Computed values

Sn$_2$Ca in Cmmm, 119Sn Mössbauer spectrum by r2SCAN => average isomer shift relative to CaSnO$_3$ or SnO$_2$ 2.48 mm/s
Sr2Pd4Sn3Si in P-4m2, 119Sn Mössbauer spectrum by r2SCAN => average isomer shift relative to CaSnO$_3$ or SnO$_2$ 1.84 mm/s